compound; symmetry; system; method; remark; result
bare C54-TiSi2(001); -; "surface Ti atom (bonded to 8 Si, and to Si of the adsorbate; level with the adsorbate-free surface's top heavy atom; one of 2 alike) beside reacted SiI4 (split into Si (on Si and Ti) and 4 × I (on Ti)), coverage 0.64 per nm²"; r2SCAN ΔSCF on r2SCAN+rVV10 geometries; "its lab check passed, but had no case like this; the thin slab distorts; the surface is metastable, as it has a lower form; its calibration, in a metal, may not carry over; other products may be lower"; Ti 2p3/2 binding energy (referenced to the Fermi level, calibrated to one measured line) 453.93 eV
amorphous oxide with a metal composition of In:Ga:Zn = 1:3:2; -; O atom (bonded to 3 Ga at 1.82 to 1.91 Å), defect-free quenched configuration #8; r2SCAN with semicore states; "such values missed their lab check; a learned potential made the glass"; C_Q (e²qQ/h) of ¹⁷O 5.55 MHz
pristine RuO2(110) surface; -; "etch step *Ru + *OH + HCl(g) → *Ru-Cl + H2O(g) (HCl turning OH into H2O; once the site has reacted with 1 HCl), 1.18 nm² slab cell"; RPBE//r2SCAN+rVV10; "not checked against measurements; its electronic state is in doubt; r2SCAN+rVV10's magnetism here may be an artefact"; "ΔE_rxn (separated reactants → separated products) 0.56 eV; minimum ΔE_rxn over the sites sampled (separated reactants → separated products) -0.18 eV; reaction energy from the separated reactants to the adsorbed products, before desorption -0.88 eV"
rhombohedral BaTiO3; R3m; substitutional S on the O site (S_O); HSE; -; "nearest-neighbor S-O distance (charge state +4) 1.57 Å; off-center displacement of S (charge state +4) 1.35 Å; nearest-neighbor S-O distance (charge state +2) 1.68 Å; off-center displacement of S (charge state +2) 0.26 Å; nearest-neighbor S-Ti distance (charge state 0) 2.29 Å; off-center displacement of S (charge state 0) 0.06 Å"
amorphous oxide with a metal composition of In:Ga:Zn = 1:3:6; -; "O atom (bonded to 1 In and 2 Zn; 3.69 Å from the defect) at an O vacancy (charge +2; the missing O was bonded to 4 Zn; nearest metals Zn at 2.4 Å, Zn at 2.8 Å, Zn at 3.0 Å, Zn at 3.1 Å and Ga at 3.6 Å)"; HSE06 on r2SCAN geometries; "such values missed their lab check; a learned potential made the glass; includes a lasting rearrangement of the glass"; C_Q (e²qQ/h) of ¹⁷O 5.34 MHz
monoclinic ZrO2; P21/c; substitutional Fe on the Zr site (Fe_Zr), spin magnetic moments of 5 and 4 μB in charge states -1 and -2, respectively; DD-r2SCAN; such values missed their lab check; "vertical emission energy for radiative electron capture at charge state -1 1.07 eV; vertical absorption energy for exciting an electron from the defect at charge -2 to the conduction band 3.02 eV"
lone Mg adatom at an A-type step edge on the Mg(0001) surface; -; -; GGA-PBEsol; the same calculation in r2SCAN+rVV10 missed its lab check on metal adatoms; adsorption energy at the step foot, relative to the free atom (negative = bound) -1.529 eV
gas-phase abstraction Ru(Me-amd)2(CO)2 + H → Ru(CH3NC(CH2)NCH3)(Me-amd)(CO)2 + H2; -; Me-amd: N,N'-dimethylacetamidinate; ωB97X-D3(BJ); -; S(products) − S(reactants) at 298 K and 1 bar 15.2 J/(mol K)
polar Pca2₁ HfO2 containing Y on 6.25% of cation sites together with compensating O-site vacancies on 1.56% of O sites; -; film orientation (001), biaxial strain -1%, one Hf30Y2O63 SQS, switching path: uniform, via tetragonal; DFT-LDA; "the same calculation in r2SCAN+rVV10 missed its lab check; real films switch at far lower fields"; "E_c (intrinsic, max. path slope, forward) 13.8 MV/cm; intrinsic coercive field from the maximum slope of the switching path, backward 11.8 MV/cm"
amorphous In-Zn oxide (In:Zn = 1:5); -; "O atom (neighbours Zn at 1.90 Å (which has 4 O), Zn at 1.92 Å (4 O), Zn at 2.00 Å (3 O), Zn at 2.00 Å (4 O); 2.61 Å from the defect) at an O vacancy (charge 0; the missing O was bonded to 4 Zn; nearest metals Zn at 1.6 Å, Zn at 1.7 Å, Zn at 1.8 Å, Zn at 2.5 Å and In at 3.0 Å)"; HSE06 ΔSCF on r2SCAN geometries; "not checked against measurements; a learned potential made the glass; it may ionize in a larger cell"; ΔE_B(O 1s) with respect to the pristine-film O average 0.13 eV
pristine palladium (111) substrate; -; "C atom (in C2H5Zn; bonded to 3 H and C) of the adsorbed product of the step ZnEt2 → ZnEt* + Et*, θ = 0.95 nm⁻²"; RPBE ΔSCF on r2SCAN+rVV10 geometries; "its lab check passed, but had no case like this; the product may have lower forms"; C 1s binding energy (referenced to the Fermi level, calibrated to one measured line) 283.98 eV
ceria (CeO2); Fm-3m; substitutional Ir on the Ce site (Ir_Ce); r²SCAN; the spin is unsure; number of unpaired electrons in the -3 charge state 0.0
bare germanium (001) wafer surface, 2×1 reconstructed; -; "reaction SiHCl3(g) → SiCl3* + H* (dissociative adsorption; SiCl3 goes to the Sn atom and H to the Ge atom) at the two atoms of one dimer (bare Ge and bare Sn), in-plane supercell area 2.56 nm²"; HSE06-D3(BJ)//r2SCAN+rVV10; r2SCAN+rVV10 missed its lab check on barriers; "transition-state energy relative to the adsorbed state 0.92 eV; E_TS relative to separated reactants 0.30 eV; activation energy of the reverse reaction 1.88 eV; max(E_j − E_i) over all states i and later states j of the reaction path 0.92 eV"
TiSi; Pnma; vacancy-mediated Ag diffusion, Ti-site substitution plus Ti vacancy, b < c < a cell convention; optB86b-vdW on r2SCAN geometries; not checked against measurements; binding energy of the solute–vacancy pair (positive values mean binding) 0.34 eV
a Ge dangling bond (backed by two Si and one Ge) with added OH near the interface of SiO2 on relaxed Si0.25Ge0.75(001); -; 0.9 Å into the Si0.25Ge0.75 from interface 1; HISS; "one site in one model; shallow levels aren't counted; a lower structure may be missing"; sole stable charge state within the Si0.25Ge0.75 band gap 0.00 e
GaN; P63mc; Ga-site Mn at an a-type TED, Burgers vector 1/3⟨11-20⟩, line along [0001], glide plane (1-100), core structure: 8 ring, one defect per 10.4 Å of line; r²SCAN; "this method missed its lab check in Si; the clean core has a lower form, which was corrected for"; "E_b to the dislocation (E_b > 0 attractive), E_F at midgap, q_core = -1, q_bulk = 0 1.12 eV; defect–dislocation binding energy for q = +1, positive for attraction 1.83 eV; defect–dislocation binding energy for q = 0, positive for attraction 1.27 eV; defect–dislocation binding energy for q = -1, positive for attraction 1.36 eV"